DFT results

Pb3In2Se3Cl2 (R3m) was studied in r2SCAN with spin-orbit coupling, where its Rashba parameter at the VBM (r2SCAN) equals 1.06 eV Å and its valley splitting at the valence band maximum (r2SCAN) equals 0.000 meV. Within r2SCAN with spin-orbit coupling, rhombohedral Ag3TeBr (R3, #146) is found to have a Rashba parameter at the VBM (r2SCAN) of 0.35 eV Å and a valley splitting at the valence band maximum (r2SCAN) of 0.000 meV.